[r2SCAN meta-GGA] (100)-oriented tetragonal La2Sc2O surface [P4/mmm]: surface energy per unit area = 1.09 J/m²
[HSE06 hybrid DFT] mullite-type Bi2Al4O9, temperature: 300: component of the lattice thermal conductivity tensor along c at 300 K (DFT-HSE06, BTE) = 9.52 W m-1 K-1
[an optimally tuned hybrid (PBE-based)] orthorhombic RbMgSbO4·6H2O [Pmn21]: tuned fraction of short-range exact exchange = 28.4 %, WF spread Ω for the orbital used to tune the hybrid = 2.56 Å²
[full matrix elements in PBEsol, on HSE06's bands] tetragonal MgGeP2 [I-42d], carriers: holes: hole mobility μ_h (full matrix elements) = 310 cm² V⁻¹ s⁻¹
[r2SCAN meta-GGA] AgCu2AsS4 [Pmn21], temperature: 300: r2SCAN-BTE orientationally averaged lattice thermal conductivity at 300 K in the isotopically pure limit = 1.38 W m-1 K-1, four-phonon contribution to the total scattering rate of heat-carrying phonons at 300 K (BTE, r2SCAN) = 19.0 %, Λ at κ_cum/κ_L = 0.5 (r2SCAN phonon BTE, 300 K) = 64.4 nm
[r2SCAN+U, with HSE06's ε∞] rhombohedral YCr(BO3)2 [R-3]: maximum phonon frequency ω_max at Γ (with NAC) = 1390 cm-1, dielectric factor 1/ε∞ − 1/ε0 in the Fröhlich coupling = 0.1937
[r2SCAN meta-GGA] (40-41)-oriented rhombohedral Ag6Cd surface [R-3]: surface energy per unit area = 0.98 J/m²
[r2SCAN meta-GGA] CuPt-ordered GaAlAs2, gap: HSE06, wavelength: 193, thickness: 500: theoretical E_P at the smallest direct gap = 12.07 eV
[r2SCAN+rVV10] tetragonal LiZr3In4 [P4/mmm]: crystallographic density D_x = 7.43 g/cc, formation energy with respect to competing phases = 4 meV/atom, atomization energy per atom = 4.20 eV atom⁻¹, D(E_F) = 0.49 per eV per atom
[r2SCAN meta-GGA] PtCu3 [Pm-3m], (110) surface: WF = 4.71 eV
[HSE06, with r2SCAN's spin-orbit correction] orthorhombic GeO2 [Fdd2]: theoretical photodiode E_g = 5.46 eV
[DFT (PBEsol)] orthorhombic Mn6Co5Ge [Cmmm]: mean current spin polarization ⟨P⟩ (e-ph scattering only) = 14 %, phonon-limited current spin polarization P, maximized over direction = 18 %, magnitude of the mean phonon-limited current spin polarization = 14 %, phonon-limited electrical resistivity at 300 K in the lowest-resistivity direction = 19.02 μΩ-cm
[r2SCAN+U] Y3WO7 [Cmcm] (remark: the magnetic order is undecided): maximum on-site magnetic moment = 0.45 μ_B, saturation magnetic polarisation J_s = 0.08 T, lowest energy among non-FM spin configurations, referenced to FM = 0.0 meV per magnetic atom
[r2SCAN meta-GGA] cubic PtP3 [Im-3]: atomic volume = 16.9 Å^3/atom
[r2SCAN meta-GGA] hexagonal Zr6MnTe2 [P-62m]: G-modulus = 53 GPa, Young modulus = 136 GPa
[r2SCAN meta-GGA] orthorhombic La7Pb3O2 [Cmmm]: photon-energy span of the hyperbolic band = 0.00 eV, chroma = 2, CIE L* = 75.5, CIE a* = 0.00, b* value = 2, plasma energy (minimum over polarisation directions) = 2.33 eV